We ran DFT-r2SCAN on NbIrGa5 in P4/mmm (at 15 GPa) and found that its calculated band gap is 0.00 eV.

When Ta8Si in I4/mmm is calculated with HSE12, the calculated band gap is 0.00 eV.

We ran DFT-PBEsol on Y2AsSb in P4/mmm and found that its near-Fermi-level density of states (DOS, window half-width ≈ 0.2 eV) is 0.118 states/eV per atom.

When Rb8AgAuBr6 in Immm is calculated with r²SCANh, the calculated direct band gap is 2.997 eV.

We ran DFT-PBEsol on Al3NAs2 in P-3m1 (remark: doubtful: the cell is unstable against strain in DFT) and found that its elastic tensor component C11 is 96.65 GPa, its elastic tensor component C12 is 157.7 GPa, its elastic tensor component C13 is 80.81 GPa, its elastic tensor component C33 is 210.0 GPa and its elastic tensor component C44 is 48.29 GPa.

When InAl4NSb4 in I-4 (at 1 GPa) is calculated with DFT-HSE06, the calculated band gap is 1.05 eV.

We ran DFT (LDA) on Sc2Se2Te in Immm (+1% biaxial strain in the (001) plane, other dimensions held) and found that its calculated direct band gap is 1.008 eV.

When Ta2Mn3Au in P63/mmc is calculated with DFT-PBEsol, the near-Fermi-level density of states (DOS, window half-width ≈ 0.4 eV) is 0.980 states/eV per atom, the G_VRH is 109.1 GPa, the polycrystalline Young's modulus (Hill) is 287.5 GPa, the elastic tensor component C11 is 421.1 GPa, the elastic tensor component C12 is 172.1 GPa and the elastic tensor component C13 is 190.1 GPa.

We ran MACE-MPA-0 (machine-learned potential) on Cu2PbGeS2Se2 in C2 and found that its lowest zone-center optical phonon frequency (negative if imaginary) is 33.32 1/cm.

When MnCoPd2Ni2 in P2/m (+1.5% uniaxial strain along [010], other dimensions held) is calculated with DFT-HSE06, the total magnetic moment per atom is 1.52 μB/atom.

We ran DFT-r2SCAN on ScPd2Cd in Fm-3m and found that its ρ_calc is 8.860 g cm⁻³, its mean nearest-neighbor separation is 2.825 Å, its cell parameter a is 6.523 Å and its average distance from the Cd site to its 8 nearest neighbors is 2.825 Å.

When ZrMo2SiC4 in P3m1 is calculated with DFT-r2SCAN, the cell parameter a is 3.431 Å, the c-axis lattice parameter is 10.14 Å, the ρ_calc is 5.772 g cm⁻³, the mean nearest-neighbor separation is 1.985 Å, the shortest Zr nearest-neighbour distance is 2.137 Å and the maximum first-shell bond length around zirconium is 2.359 Å.

We ran HSE12s on antiperovskite Ca3SnO in Pm-3m (+0.75% uniaxial strain along [111]) and found that its calculated direct band gap is 0.405 eV, its elastic strain energy is 0.467 meV/atom and its uniaxial normal stress (compression negative) is 0.983 GPa.

We ran DFT-HSE06 on CdCu7S5Se3 in P3m1 and found that its near-Fermi-level density of states (DOS, window half-width ≈ 0.4 eV) is 0.564 states/eV per atom.

We ran EAM (force field) on Ag5Al4 in Immm (-1.2% biaxial strain in the (010) plane) and found that its cell volume per atom is 16.6 Å³ per atom.

We ran DFT-PBEsol on ZrO2 in P3121 (on the lattice of TiO2) and found that its average electron effective mass is 0.63 m_e.